Computed values

compound	space group	case	method	remark	result
Ga₂O₃ (amorphous)	-	O atom (bonded to 3 Ga; 3.32 Å from the defect) at interstitial H (charge -1; as a hydroxyl; nearest metals Ga at 2.4 Å, Ga at 2.7 Å, Ga at 3.6 Å, Ga at 3.7 Å and Ga at 3.7 Å)	HSE06 on r²SCAN geometries	such values missed their lab check; a learned potential made the glass; metals trap two of the electrons, and in HSE06 such forms are almost never as stable as charge +1	C_Q (e²qQ/h) of ¹⁷O 5.64 MHz
gas-phase reaction Cu(OMe) → Cu + OMe	-	-	r²SCAN-D4//PBE0-D3(BJ)	not checked against measurements	bond strength as the dissociation enthalpy at T = 298 K 242.6 kJ/mol
amorphous Al2O3 with 7.2 OH per nm²	-	reaction O-H* + Mo(NtBu)2(NMe2)2 → O-Mo(NtBu)2(NMe2)* + HNMe2 (Mo(NtBu)2(NMe2)2 = bis(tert-butylimido)bis(dimethylamido)molybdenum) at a full inhibitor layer of ethanol (bound by EtOH + OH* → C2H5O* + H2O; 5.4 per nm²), 1.11 nm² cell	ωB97M-V//r²SCAN+rVV10	not checked against measurements; a surface atom is drawn up, over an unknown barrier; an unconfirmed saddle; one patch of a glass that a learned potential made; the slab has a lower form	ΔETS (vs. separated reactants) 1.73 eV; increase in TS energy caused by the inhibitor, relative to the uninhibited surface, each at its best site 2.97 eV
amorphous InGaZnO4 of low density (5.24 g/cm³)	-	H atom (neighbours Ga at 1.57 Å (which has 3 O); nearest O at 2.72 and 2.80 Å) at an O vacancy holding one H (charge -1; as H on metal; the missing O was bonded to 2 Ga and 2 Zn; nearest metals Ga at 1.8 Å, Zn at 2.5 Å, Ga at 2.9 Å, In at 3.3 Å and Zn at 3.5 Å)	HSE06 on r²SCAN geometries	such values missed their lab check, which had only other elements; a learned potential made the glass; it may ionize in a larger cell; metals trap two of the electrons, and in HSE06 such forms are almost never as stable as charge +1; includes a lasting rearrangement of the glass	quadrupolar coupling C_Q(²H) 0.074 MHz; η (EFG) 0.02
Rh–I pair (neutral atoms, isolated)	-	lowest electronic state found, head-on collision, by centre-of-mass energy	scalar-relativistic r²SCAN	not checked against measurements	closest-approach distance at 1000 eV 0.717 Å; closest-approach distance at 3000 eV 0.518 Å
(0001)-oriented 4H-SiC in which every outermost silicon atom carries one hydrogen atom	-	etch step (*C)3SiH + NF2(g) → (*C)3Si• + NHF2(g) (NF2• taking H), 0.98 nm² cell	HSE06-D3(BJ)//r²SCAN+rVV10	on the hexagonally stacked one of this polytype's two terraces	E_LUMO − E_vac of the slab (after the step, any gaseous product desorbed) -3.43 eV
Ru(0001), with a quarter layer of O in hcp hollows (2×2)	-	P atom (in ClP; bonded to Cl, and to O and 2 Ru of the surface) of reacted PCl3 (split into ClP (on O and Ru) and 2 × Cl (on Ru)), coverage 0.99 per nm²	r²SCAN+rVV10	other products may be lower	length of the P–Cl bond 2.04 Å; adsorbate–substrate bond distance d(P–O) 1.56 Å; distance from P to the nearest surface Ru atom 2.29 Å; longest P–Ru bond length to the surface 2.30 Å; z coordinate relative to the highest non-hydrogen atom of the slab without adsorbate 0.6 Å
F⁻-assisted Si–O hydrolysis step in the aqueous etching of SiO₂ (modeled by the Si(OSiH₃)F₂-OSiH₃ cluster)	-	3 further explicit waters, etchant at 1 mol/L, associative path	ωB97M-V/C-PCM//B3LYP-D4	this method missed its lab check; the change with temperature is unreliable	lg(k/s⁻¹) per bond from Eyring theory at 80 °C and c(etchant) = 1 mol/L 5.0
Cu2O(100) with 5.6 bridging OH per nm² (a model of copper's native oxide)	-	reaction O-[C6H11]* + Hf(NMe2)4 → O-Hf(NMe2)3* + [C6H11]NMe2 (Hf(NMe2)4 = tetrakis(dimethylamido)hafnium) at a full inhibitor layer of 3-hexyne (bound by hexyne + H* → C6H11*; 2.8 per nm²), 1.43 nm² cell, gas at 10 Pa	transition-state theory on HSE06-D3(BJ)//r²SCAN+rVV10	not checked against measurements; a higher saddle may lie on the way; from a constrained structure, not a true saddle; with estimated vibrations	log10 of the site-normalized net reaction rate in s⁻¹ at 150 °C, with competing channels neglected -41.4; log10 of the site-normalized net reaction rate in s⁻¹ at 250 °C, with competing channels neglected -34.5; log10 of the site-normalized net reaction rate in s⁻¹ at 350 °C, with competing channels neglected -29.8
H_O (one H on an O site) in amorphous In-Ga-Zn oxide with In:Ga:Zn = 5:1:6	-	-	HSE06 (relaxed in HSE06)	a learned potential made the glass; not checked against measurements; leaves out levels buried in the valence band; some of its traps are shallow in r2SCAN, and may ionise in a larger cell	site-to-site spread (SD) of the occupied defect Kohn-Sham eigenvalue, charge state -1 0.21 eV
monoclinic hafnia	P2₁/c, No. 14	complex of carbon replacing oxygen and nitrogen replacing oxygen, charge +2, spin 1/2, on the O site with 3 Hf at a mean 2.08 Å and the O site with 3 Hf at a mean 2.08 Å, about C1 symmetry, nucleus: Hf with 5 O at 2.05 to 2.15 Å, 1 N at 2.25 Å and 1 C at 2.27 Å, 2.27 Å from the atom with the most spin	DD-PBE0 on HSE06 geometries	-	net spin within the atom's Voronoi cell 0.145 electrons
Co(iPr-AMD)2/Si₃H₈ thermal ALD of CoSi₂ on Si-terminated CoSi₂(111)	-	doses: 10 Pa for 2 s then 100 Pa for 10 s, with 5 s purges, iPr-amd: N,N'-diisopropylacetamidinate	a mean-field microkinetic model on r²SCAN+rVV10//rev-vdW-DF2 (worse than guessing on published processes)	this model missed its lab check; growth from the precursor alone may be false; the precursor already loosens a ligand as it lands; the model has no sink for the precursor's carbon, so any that stays limits growth; the precursor may be bound too weakly, as this method favours another spin; saturation is unsure, as dense layers rebuild the surface; unlimited, CVD-like growth from an endless supply of gas, with solid C favoured	net growth per cycle of cobalt at a deposition temperature of 400 °C 0.65 atoms/nm²; net growth per cycle of silicon at a deposition temperature of 400 °C 1.3 atoms/nm²
product complex of the gas-phase silylation Pt(CH3)3Cp + SiH4 → Pt(SiH3)(CH3)3 + CpH	-	singlet	PBE0-D3(BJ)//ωB97X-D3(BJ)	not checked against measurements	H_rel (298 K, separated reactants as zero) -23.1 kJ/mol
quartz (silica)	P3₂21, No. 154	complex of fluorine replacing oxygen and magnesium replacing silicon, charge 0, spin 1/2, about C1 symmetry, nucleus: Si with 4 O at 1.59 to 1.67 Å, 1.67 Å from the atom with the most spin	PBEsol on HSE06 geometries	HSE06, which gave the structure, may spread the hole too far; the isotropic part lacks core polarization	isotropic ²⁹Si hyperfine parameter A_iso 24.6 MHz; axial component b of the ²⁹Si hyperfine tensor (A∥ = a + 2b) -0.55 MHz
gas-phase reaction BCl2Br → BCl2 + Br	-	-	PBE0-D3(BJ)	-	r(B-Br), leaving ligand, reactant geometry 1.898 Å; total WMBO to the leaving ligand 1.22; relaxed stretching force constant of the bond being broken 291 N/m; net Bader charge on the leaving group in the reactant -0.56 e; electronic dissociation energy to frozen fragments 431 kJ/mol
Al–Ti co-doped polar o-phase HfO₂ (Pca2_1) with Al on 6.25% and Ti on 3.12% of cation sites, compensated by vacancies on 1.56% of O sites	-	stress-free, one quasi-random Hf29Al2TiO63 cell, single domain, axis 1 the long one and 3 along the polarization as counted from fluorite	r²SCAN	not checked against measurements	effective thin-film piezoelectric constant d33,f, clamped in plane, along c -4.65 pm/V
amorphous 1:3:6 indium-gallium-zinc oxide	-	O atom (bonded to 1 In, 1 Ga and 1 Zn; to 1 In, 1 Ga and 2 Zn without the defect; 2.65 Å from the defect) at interstitial H (charge -1; as H on metal; nearest metals Zn at 1.7 Å, Zn at 1.7 Å, Zn at 2.9 Å, Ga at 3.0 Å and Zn at 3.3 Å)	r²SCAN	such values missed their lab check; a learned potential made the glass; usually not the lowest form at this charge; includes a lasting rearrangement of the glass	C_Q (e²qQ/h) of ¹⁷O 4.51 MHz; η (EFG) 0.51
the reaction MoO(HCl)(NH)Cl3* → MoO(NH)Cl3* + HCl* on Mo/N-terminated β-Mo2N(001)	-	-	r²SCAN+rVV10//rev-vdW-DF2	this method puts whole depositions too far uphill; may include the slab's own magnetism	reaction energy relative to isolated adsorbed species, without coadsorbate interactions -1.31 eV
Ta (tantalum)	Im3̄m, No. 229	in tension along [211], other stresses relaxed	r²SCAN	this method missed its lab check	ideal strength normalized by Young's modulus 0.084
PdLaP	P6₃/mmc, No. 194	r2SCAN structure	r²SCAN	-	(ρ₀λ)_a, constant mean free path 53.5 ×10⁻¹⁶ Ω m²; resistivity–mean free path product for transport along c, constant-λ approximation 157 ×10⁻¹⁶ Ω m²; ρλ product (constant mean free path, from the direction-averaged conductivity) 68.6 ×10⁻¹⁶ Ω m²
a 5-atom W cluster on bare wurtzite ZnO(10-10)	-	lowest form found, unreacted with the surface	r²SCAN+rVV10	this method missed its lab check; a larger cell may hold a lower, longer shape; rests on an intact structure that is metastable against reacting with the surface	average adatom–adatom binding energy per atom of the cluster, isolated-adatom reference (positive = attractive) 2.69 eV; energy required to detach a single atom from the cluster onto the bare surface as an isolated adatom 3.68 eV; E_form per atom (vs. bulk metal) 2.93 eV; average energy per atom needed to remove all atoms of the cluster from the surface to vacuum as free atoms 5.42 eV; E_frag (3 + 2 atoms, fragments adsorbed) 3.77 eV
bare (110) face of molybdenum	-	reaction MoOCl4 → MoCl4* + O*, 1.12 nm² cell	r²SCAN+rVV10	a structure isn't fully relaxed; an unconfirmed saddle	lower bound on the imaginary frequency along the reaction coordinate at the transition state 63 cm⁻¹
an isolated pair of neutral Ge and Ta atoms	-	lowest electronic state found, head-on collision, by centre-of-mass energy	scalar-relativistic Hartree-Fock	not checked against measurements; lacks spin-orbit coupling, which matters here	closest-approach distance at 1 eV 2.037 Å; closest-approach distance at 3 eV 1.901 Å; closest-approach distance at 10 eV 1.665 Å; closest-approach distance at 30 eV 1.417 Å; closest-approach distance at 100 eV 1.131 Å
polar orthorhombic (Pca21) ZrO₂ with Lu on 12.5% of the cation sites and Nb on 12.5% of the cation sites	-	stress-free, one quasi-random Zr24Lu4Nb4O64 cell, single domain, axis 1 the long one and 3 along the polarization as counted from fluorite	r²SCAN+rVV10	not checked against measurements	C44 83 GPa; C55 83 GPa; C66 121 GPa